V₄SiSb₂ in I4/mcm, No. 140, (101) face, d_slab = 6.3 Å | HSE06 | near-Fermi-level density of states (DOS, window half-width ≈ 0.2 eV): 0.446 states/eV per atom
U₂N₂Te in I4/mmm, No. 139, (101) face, d_slab = 3.7 Å | LDA | near-Fermi-level density of states (DOS, window half-width ≈ 0.2 eV): 2.892 states/eV per atom | spin polarization around the Fermi energy: 97.17 % | largest on-site spin moment: 1.419 Bohr magnetons
IrB (iridium monoboride) in P4/nmm, No. 129, (100) face, d_slab = 8.5 Å | PBEsol (remark: doubtful) | near-Fermi-level density of states (DOS, window half-width ≈ 0.2 eV): 0.495 states/eV per atom
ScZrBi, (001) slab, around 8 Å in thickness, indices relative to the ordered structure's axes, outermost Sc exchanged for Lu | HSE06 | near-Fermi-level density of states (DOS, window half-width ≈ 0.2 eV): 0.520 states/eV per atom
Mg8Au3Sn2 in Cmmm, (010) surface, 13.7 Å film | r2SCAN+D3(BJ) | near-Fermi-level density of states (DOS, window half-width ≈ 0.2 eV): 0.476 states/eV per atom
Mg5Pd4In4 in I4/m, (101) surface, 9.9 Å film | PBEsol | near-Fermi-level density of states (DOS, window half-width ≈ 0.2 eV): 0.406 states/eV per atom
Ti₂TaFe in P4/mmm, No. 123, (110) face, d_slab = 8.4 Å | r2SCAN+rVV10 | near-Fermi-level density of states (DOS, window half-width ≈ 0.2 eV): 0.890 states/eV per atom
Mg₃WRh₄ in I4/mmm, No. 139 | r2SCAN-L | near-Fermi-level density of states (DOS, window half-width ≈ 0.2 eV): 0.298 states/eV per atom
Mg₂Zn₂Al, (100) slab, around 13 Å in thickness, indices relative to the ordered structure's axes, outermost Mg exchanged for Ca | HSE06 | near-Fermi-level density of states (DOS, window half-width ≈ 0.2 eV): 0.352 states/eV per atom
BaAg, (010) slab, thickness: approx. 10 Å | BEEF-vdW | near-Fermi-level density of states (DOS, window half-width ≈ 0.2 eV): 0.718 states/eV per atom
Pt₃Al in Pm3̄m, No. 221 | HSE06 | near-Fermi-level density of states (DOS, window half-width ≈ 0.2 eV): 0.554 states/eV per atom | average Fermi velocity: 4.642 10⁵ m/s
SrTaIr₂Al in I4̄m2, No. 119, (100) face, d_slab = 8.4 Å | PBEsol | near-Fermi-level density of states (DOS, window half-width ≈ 0.2 eV): 0.783 states/eV per atom
HfMo₂Ga₂ in P4/mbm, No. 127 | vdW-DF3-opt1 | near-Fermi-level density of states (DOS, window half-width ≈ 0.2 eV): 0.402 states/eV per atom
Ni₅GeAs₂ in Immm, No. 71 | r2SCAN+rVV10 | near-Fermi-level density of states (DOS, window half-width ≈ 0.2 eV): 0.633 states/eV per atom
TiCoGa₂, (001) slab, around 9 Å in thickness, indices relative to the ordered structure's axes, outermost Ga exchanged for Al | rMS-RPBEl | near-Fermi-level density of states (DOS, window half-width ≈ 0.2 eV): 0.406 states/eV per atom
Ni₂CuAl in I4/mmm, No. 139, (100) face, d_slab = 3.7 Å | PBEsol | near-Fermi-level density of states (DOS, window half-width ≈ 0.2 eV): 0.581 states/eV per atom
YbNi₂Ge₂ in I4/mmm, No. 139 | PBEsol | near-Fermi-level density of states (DOS, window half-width ≈ 0.2 eV): 1.495 states/eV per atom
Rh₃Ni₄, (001) slab, slab thickness ca. 12 Å, Miller indices {100} in the underlying cubic lattice, Co substitution at the outermost Rh positions | r²SCAN | near-Fermi-level density of states (DOS, window half-width ≈ 0.2 eV): 1.214 states/eV per atom | spin polarization around the Fermi energy: -71.73 % | largest on-site spin moment: 2.092 Bohr magnetons
Ti4TaRu3Cu2 in R3m | r²SCAN | near-Fermi-level density of states (DOS, window half-width ≈ 0.2 eV): 0.591 states/eV per atom
ScAgZnAl in F4̄3m, No. 216, (110) face, d_slab = 6.8 Å | HSE06 | near-Fermi-level density of states (DOS, window half-width ≈ 0.2 eV): 0.498 states/eV per atom
ZrTaRu, (110) slab, ≈11 Å thick, Ru → Co substitution at the outermost Ru sites | HSE12s | near-Fermi-level density of states (DOS, window half-width ≈ 0.2 eV): 0.389 states/eV per atom | spin polarization around the Fermi energy: 18.47 % | largest on-site spin moment: 1.889 Bohr magnetons
PdTe (palladium monotelluride) in R3m, No. 160, (112̄0) face, d_slab = 16.6 Å | vdW-DF-cx | near-Fermi-level density of states (DOS, window half-width ≈ 0.2 eV): 0.399 states/eV per atom
Ba₈La in I4/mmm, No. 139 | WC | near-Fermi-level density of states (DOS, window half-width ≈ 0.2 eV): 1.350 states/eV per atom
TaAlB in Cmcm, No. 63, (001) face, d_slab = 7.7 Å | PBEsol | near-Fermi-level density of states (DOS, window half-width ≈ 0.2 eV): 0.369 states/eV per atom
CaY2Ru in P4/mmm, (110) surface, 4.8 Å film | HSE06 | near-Fermi-level density of states (DOS, window half-width ≈ 0.2 eV): 0.872 states/eV per atom
RuO₃ (ruthenium(VI) oxide) in P6₃22, No. 182, (112̄0) face, d_slab = 9.4 Å | r²SCAN | near-Fermi-level density of states (DOS, window half-width ≈ 0.2 eV): 0.466 states/eV per atom
Mn2ZnC in R-3m, (11-20) surface, 4.2 Å film | r²SCAN | near-Fermi-level density of states (DOS, window half-width ≈ 0.2 eV): 0.517 states/eV per atom | spin polarization around the Fermi energy: -21.32 % | largest on-site spin moment: 3.260 Bohr magnetons
YAu2Al2 in I4/mmm, (100) surface, 10.2 Å film | r²SCAN (remark: doubtful) | near-Fermi-level density of states (DOS, window half-width ≈ 0.2 eV): 0.581 states/eV per atom
ZrNi2Ga, (110) film, about 8 Å thick | PBEsol | near-Fermi-level density of states (DOS, window half-width ≈ 0.2 eV): 0.611 states/eV per atom
rock-salt thulium monoarsenide | PBEsol+SOC | near-Fermi-level density of states (DOS, window half-width ≈ 0.2 eV): 4.360 states/eV per atom | largest on-site spin moment: 1.346 Bohr magnetons | largest orbital moment magnitude on any atom: 2.424 Bohr magnetons
Pd₂InSb in P2₁/c, No. 14, (001) face, d_slab = 9.2 Å | LDA | near-Fermi-level density of states (DOS, window half-width ≈ 0.2 eV): 0.403 states/eV per atom
YNi2Zn4 in P42/mnm, (001) surface, 6.0 Å film | r²SCAN | near-Fermi-level density of states (DOS, window half-width ≈ 0.2 eV): 0.468 states/eV per atom